Computed values

With r²SCAN, we obtain for CuBS2 (I-42d) a linear pressure coefficient of E_g of -13.1 meV/GPa, a calculated slope of E_g versus the natural logarithm of volume of 1.62 eV, a calculated dE_g^dir/d ln V of 1.62 eV and a bulk modulus of elasticity of 123 GPa. As measured, SiC (F-43m) has a pressure slope of the gap of -4 meV/GPa (3C, indirect gap, initial slope at zero pressure, corrected for TO(X) phonon shift, optical absorption) and a bulk modulus of 224 GPa (β (cubic)). Calculations on 3C-silicon carbide (F-43m) with r²SCAN yield a linear pressure coefficient of E_g of -2.9 meV/GPa, a calculated slope of E_g versus the natural logarithm of volume of 0.67 eV, a calculated dE_g^dir/d ln V of -1.28 eV and a bulk modulus of elasticity of 227 GPa. Calculations on CuKS (Pnma) with r²SCAN+rVV10 yield a linear pressure coefficient of E_g of -41.2 meV/GPa, a calculated slope of E_g versus the natural logarithm of volume of 0.82 eV, a calculated dE_g^dir/d ln V of 0.69 eV and a bulk modulus of elasticity of 19.8 GPa. With r²SCAN+rVV10, we obtain for GdK3Br3Cl3 (R3) a linear pressure coefficient of E_g of 114 meV/GPa, a calculated slope of E_g versus the natural logarithm of volume of -1.68 eV, a calculated dE_g^dir/d ln V of -1.76 eV, a logarithmic derivative of the magnetic moment with respect to volume of 0.00 and a bulk modulus of elasticity of 14.8 GPa. Calculations on V3KCs2F12 (P-1) with r²SCAN+U yield a linear pressure coefficient of E_g of -40.8 meV/GPa, a calculated slope of E_g versus the natural logarithm of volume of 1.21 eV, a calculated dE_g^dir/d ln V of 1.20 eV, a logarithmic derivative of the magnetic moment with respect to volume of 0.01 and a bulk modulus of elasticity of 29.7 GPa. Calculations on K2NaCrF6 (Fm-3m) with r²SCAN+U yield a linear pressure coefficient of E_g of 23.1 meV/GPa, a calculated slope of E_g versus the natural logarithm of volume of -1.20 eV, a calculated dE_g^dir/d ln V of -1.20 eV, a logarithmic derivative of the magnetic moment with respect to volume of 0.03 and a bulk modulus of elasticity of 52.1 GPa. Calculations on Y2TeSe2 (Immm) with r²SCAN+rVV10 yield a linear pressure coefficient of E_g of -108 meV/GPa, a calculated slope of E_g versus the natural logarithm of volume of 4.40 eV, a calculated dE_g^dir/d ln V of 2.24 eV and a bulk modulus of elasticity of 40.8 GPa. Calculations on Ru2Sb2O7 (Fd-3m) with r²SCAN yield a linear pressure coefficient of E_g of -5.9 meV/GPa, a calculated slope of E_g versus the natural logarithm of volume of 1.07 eV, a calculated dE_g^dir/d ln V of 0.33 eV and a bulk modulus of elasticity of 181 GPa. Calculations on C4H7N8NaO3 (P-1) with r²SCAN+rVV10 yield a linear pressure coefficient of E_g of -67.7 meV/GPa, a calculated slope of E_g versus the natural logarithm of volume of 1.55 eV, a calculated dE_g^dir/d ln V of 1.31 eV and a bulk modulus of elasticity of 22.9 GPa. With r²SCAN+rVV10, we obtain for Bi2TeS5 (Cmcm) a linear pressure coefficient of E_g of -207 meV/GPa, a calculated slope of E_g versus the natural logarithm of volume of 5.00 eV, a calculated dE_g^dir/d ln V of 5.81 eV and a bulk modulus of elasticity of 24.2 GPa. With r²SCAN, we obtain for magnesium zirconate (MgZrO3) (R3c) a linear pressure coefficient of E_g of 8.5 meV/GPa, a calculated slope of E_g versus the natural logarithm of volume of -1.35 eV, a calculated dE_g^dir/d ln V of -1.31 eV and a bulk modulus of elasticity of 160 GPa. Calculations on In2Te2S (C2/m) with r²SCAN+rVV10 yield a linear pressure coefficient of E_g of 11.8 meV/GPa, a calculated slope of E_g versus the natural logarithm of volume of -0.20 eV and a bulk modulus of elasticity of 16.8 GPa. Calculations on thallium dodecahydro-closo-dodecaborate (Tl2B12H12) (Fm-3) with r²SCAN yield a linear pressure coefficient of E_g of -100 meV/GPa, a calculated slope of E_g versus the natural logarithm of volume of 1.53 eV and a bulk modulus of elasticity of 15.2 GPa. In the lab, WO3 (P21/c) shows a bulk modulus of 27 GPa. Calculations on tungstic oxide (WO3) (P63cm) with r²SCAN yield a linear pressure coefficient of E_g of -53.1 meV/GPa, a calculated slope of E_g versus the natural logarithm of volume of 7.02 eV and a bulk modulus of elasticity of 132 GPa. Calculations on TlFe3(SO4)2(OH)6 (R-3m) with r²SCAN+U yield a linear pressure coefficient of E_g of -103 meV/GPa, a calculated slope of E_g versus the natural logarithm of volume of 4.62 eV, a calculated dE_g^dir/d ln V of 4.90 eV, a logarithmic derivative of the magnetic moment with respect to volume of 0.04 and a bulk modulus of elasticity of 44.9 GPa. With r²SCAN, we obtain for SnAgCsF6 (P312) a linear pressure coefficient of E_g of -40.4 meV/GPa, a calculated slope of E_g versus the natural logarithm of volume of 0.81 eV, a calculated dE_g^dir/d ln V of 0.78 eV and a bulk modulus of elasticity of 20.1 GPa. With r²SCAN, we obtain for RhSrTeO6 (P-31c) a linear pressure coefficient of E_g of -8.5 meV/GPa, a calculated slope of E_g versus the natural logarithm of volume of 0.81 eV, a calculated dE_g^dir/d ln V of 0.24 eV, a logarithmic derivative of the magnetic moment with respect to volume of 0.07 and a bulk modulus of elasticity of 95.1 GPa. With r²SCAN, we obtain for ZrSb4O12 (I4/mmm) a linear pressure coefficient of E_g of 57.5 meV/GPa, a calculated slope of E_g versus the natural logarithm of volume of -9.38 eV, a calculated dE_g^dir/d ln V of -10.1 eV and a bulk modulus of elasticity of 163 GPa. Calculations on VHfBa2O6 (I4/mmm) with r²SCAN+U yield a linear pressure coefficient of E_g of -16.1 meV/GPa, a calculated slope of E_g versus the natural logarithm of volume of 2.73 eV, a calculated dE_g^dir/d ln V of 2.73 eV, a logarithmic derivative of the magnetic moment with respect to volume of 0.63 and a bulk modulus of elasticity of 170 GPa. With r²SCAN+rVV10, we obtain for C16H28Co2N2O22P4 (P-1) a linear pressure coefficient of E_g of 54.3 meV/GPa, a calculated slope of E_g versus the natural logarithm of volume of -1.24 eV, a calculated dE_g^dir/d ln V of -1.26 eV, a logarithmic derivative of the magnetic moment with respect to volume of -0.01 and a bulk modulus of elasticity of 22.9 GPa. With r²SCAN, we obtain for V4HfS8 (P63/mmc) a linear pressure coefficient of E_g of -11.6 meV/GPa, a calculated slope of E_g versus the natural logarithm of volume of 0.79 eV, a calculated dE_g^dir/d ln V of 1.33 eV, a logarithmic derivative of the magnetic moment with respect to volume of 5.56 and a bulk modulus of elasticity of 67.8 GPa. With r²SCAN+rVV10, we obtain for C26H6F10N2 (P-1) a linear pressure coefficient of E_g of -76.8 meV/GPa, a calculated slope of E_g versus the natural logarithm of volume of 1.00 eV, a calculated dE_g^dir/d ln V of 0.88 eV and a bulk modulus of elasticity of 13.0 GPa. Calculations on In2MoO10Te2 (P21/c) with r²SCAN+rVV10 yield a linear pressure coefficient of E_g of -33.1 meV/GPa, a calculated slope of E_g versus the natural logarithm of volume of 1.78 eV and a bulk modulus of elasticity of 53.9 GPa. Calculations on K3GdP2O8 (P21/m) with r²SCAN yield a linear pressure coefficient of E_g of 45.5 meV/GPa, a calculated slope of E_g versus the natural logarithm of volume of -2.64 eV, a calculated dE_g^dir/d ln V of -2.75 eV, a logarithmic derivative of the magnetic moment with respect to volume of 0.00 and a bulk modulus of elasticity of 57.9 GPa. Calculations on AlNSBr3 (P21/c) with r²SCAN+rVV10 yield a linear pressure coefficient of E_g of -28.7 meV/GPa, a calculated slope of E_g versus the natural logarithm of volume of 0.36 eV, a calculated dE_g^dir/d ln V of 0.46 eV and a bulk modulus of elasticity of 12.5 GPa. With r²SCAN+rVV10, we obtain for In2SiSe3 (P-1) a linear pressure coefficient of E_g of -160 meV/GPa, a calculated slope of E_g versus the natural logarithm of volume of 2.97 eV, a calculated dE_g^dir/d ln V of 2.91 eV and a bulk modulus of elasticity of 18.6 GPa. Calculations on SrBiO5As (P-1) with r²SCAN yield a linear pressure coefficient of E_g of 16.9 meV/GPa, a calculated slope of E_g versus the natural logarithm of volume of -0.66 eV, a calculated dE_g^dir/d ln V of -0.66 eV and a bulk modulus of elasticity of 38.7 GPa. With r²SCAN+U+rVV10, we obtain for WTeBr9 (P21/m) a linear pressure coefficient of E_g of -102 meV/GPa, a calculated slope of E_g versus the natural logarithm of volume of 1.20 eV, a calculated dE_g^dir/d ln V of 1.16 eV, a logarithmic derivative of the magnetic moment with respect to volume of -0.17 and a bulk modulus of elasticity of 11.8 GPa. Calculations on Be4Te3Se (P-4m2) with r²SCAN yield a linear pressure coefficient of E_g of -37.6 meV/GPa, a calculated slope of E_g versus the natural logarithm of volume of 2.38 eV, a calculated dE_g^dir/d ln V of 2.38 eV and a bulk modulus of elasticity of 63.4 GPa. With r²SCAN+rVV10, we obtain for C6H4BrHgNO2 (C2/c) a linear pressure coefficient of E_g of 73.0 meV/GPa, a calculated slope of E_g versus the natural logarithm of volume of -1.06 eV, a calculated dE_g^dir/d ln V of -1.26 eV and a bulk modulus of elasticity of 14.6 GPa. Calculations on NaBa4Ga2B8O18Br3 (P42nm) with r²SCAN yield a linear pressure coefficient of E_g of 34.7 meV/GPa, a calculated slope of E_g versus the natural logarithm of volume of -2.17 eV, a calculated dE_g^dir/d ln V of -2.17 eV and a bulk modulus of elasticity of 62.6 GPa. Calculations on Sc2CaS4 (Fd-3m) with r²SCAN yield a linear pressure coefficient of E_g of -7.5 meV/GPa, a calculated slope of E_g versus the natural logarithm of volume of 0.52 eV, a calculated dE_g^dir/d ln V of 0.52 eV and a bulk modulus of elasticity of 68.7 GPa.